First-principles data

| formula | symmetry | theory | average nearest-neighbor distance at the 9-coordinate Cd site [Å] |
|---|---|---|---|
| Cd2Ge3 | C2/m | PBEsol | 2.988 |